DFT results

Within r²SCAN, Y2InSn (P21/m) is found to have a CIELAB lightness of 71, a CIELAB a* of 0.00, a CIE b* of 0.00 and a colour coordinate C* (CIELAB) of 0.00. Within r²SCAN, Sr2MgAu2 (C2/m) is found to have a CIELAB lightness of 86, a CIELAB a* of -2, a CIE b* of 4 and a colour coordinate C* (CIELAB) of 4.